Simulation summary

We ran LDA on B1 zinc(II) oxide (remark: doubtful: it includes the strain energy of another functional's geometry) and found that its ΔE relative to the WZ phase is 108.1 meV per atom.
We ran r²SCAN on zincblende cadmium(II) selenide (F4̄3m) (remark: doubtful: it includes the strain energy of another functional's geometry) and found that its ΔE relative to the WZ phase is 0.14 meV per atom.
When beryllia (BeO) (Fm3̄m) is calculated with LDA, the ΔE relative to the WZ phase is 426.8 meV per atom.
We ran revPBE on zincblende zinc(II) selenide (remark: doubtful: it includes the strain energy of another functional's geometry) and found that its ΔE relative to the WZ phase is -1.47 meV per atom.